Crystal & Symmetry & System & experiment & Theory & Work function [eV] \\
\hline
scandium tungsten boride (Sc$_2$WB$_6$) & P6$_3$/mmc & (10$\bar{1}$2) face & - & r2SCAN & 3.74 \\
Ta2W3Si10 & C2/m & (114) surface & - & r2SCAN & 4.12 \\
TiSiTe & I4/mmm & (001) surface & - & r2SCAN+rVV10 & 4.88 \\
intermetallic BaAg$_4$Cd (11$\bar{2}$0) & P$\bar{6}$m2 & - & - & r2SCAN & 3.64 \\
holmium rhodium germanide (HoRhGe$_2$) & Immm & (105) face & - & r2SCAN & 4.19 \\
intermetallic Ni$_3$Rh$_8$ (101) & C2/m & - & - & r2SCAN & 4.57 \\
thorium monosulfide (ThS) & P6$_3$/mmc & (10$\bar{1}$2) face & ThS (Fm-3m): work function = 3.4 eV (Richardson constant 100 A/cm2K2) & r2SCAN & 2.76 \\
Sb$_2$Te (02$\bar{2}$1) & P$\bar{3}$m1 & - & - & r2SCAN+rVV10 & 4.61 \\
Li3Cu2Zn4 & P-3m1 & (0001) surface & - & r2SCAN & 2.78 \\
B35 SnCo (10$\bar{1}$0) & - & - & - & r2SCAN & 4.45 \\
intermetallic Ca$_2$Mg$_2$Cu$_6$Zn$_9$ (01$\bar{1}$2) & R$\bar{3}$m & - & - & r2SCAN & 3.65 \\
intermetallic ScAu$_3$ (101) & I4/mmm & - & - & r2SCAN & 4.75 \\
intermetallic CoNiBe$_2$ (210) & Fm$\bar{3}$m & no spin & - & r2SCAN & 4.61 \\
HfTa2Sb & Cmcm & (010) surface & - & r2SCAN+rVV10 & 3.38 \\
indium telluride (In$_2$Te) & P4/nmm & (112) face & - & r2SCAN+rVV10 & 4.24 \\
intermetallic TiAl$_5$ (021) & Cmmm & - & - & r2SCAN & 4.23 \\